[r²SCAN+rVV10] orthorhombic CuRuO5 (space group Cmcm): formation energy = -0.50 eV per atom